Computed values

Calculations on Bi2TeSe6 (C2/m) with r²SCAN+rVV10 yield a magnetic moment of 0.00 μB per atom. Calculations on Au5Ge3F (P1) with DFT-r2SCAN yield a magnetic moment of 0.00 μB per atom. With DFT-r2SCAN, we obtain for ZrNbWN5 (P21) a magnetic moment of 0.00 μB per atom. With r²SCAN+U, we obtain for NiTl2GeO5 (P-1) a magnetic moment of 0.00 μB per atom. With DFT-r2SCAN, we obtain for Mn2SiO5 (C2/c) a magnetic moment of 0.00 μB per atom. Calculations on VTaTi2N6 (P4mm) with DFT-PBEsol yield a magnetic moment of 0.00 μB per atom. With DFT-r2SCAN, we obtain for Sn2C (C2/m) a magnetic moment of 0.00 μB per atom. Calculations on FeMnF5 (Pnma) with r²SCAN+U yield a magnetic moment of 0.00 μB per atom. Calculations on CrAlScFeTe6 (Cm) with r²SCAN+rVV10 yield a magnetic moment of 0.28 μB per atom. Calculations on MnMgLa2O6 (R-3) with r²SCAN+U yield a magnetic moment of 0.00 μB per atom. With DFT-r2SCAN, we obtain for YNbCo (P4/mmm) a magnetic moment of 0.00 μB per atom. With r²SCAN+rVV10, we obtain for TiVO7N (Pbca) a magnetic moment of 0.00 μB per atom.